DFT results

Q: What does the mean of r2SCAN and BEEF-vdW give for a -1%-strained ruthenium (0001) surface with adsorbed O atoms?
A: The O adsorption energy at 1/4 ML is -2.80 eV, the upright O vibration at 1/4 ML is 494 cm⁻¹ and the energy of swapping the top two layers under oxygen is 0.00 eV/atom.

Q: What does the mean of r2SCAN and BEEF-vdW give for atomic oxygen on the Au monolayer supported on Ag(111)?
A: The O adsorption energy at 1/4 ML is 0.13 eV, the change in work function at 1/4 ML is 0.76 eV and the energy of swapping the top two layers under oxygen is -0.14 eV/atom.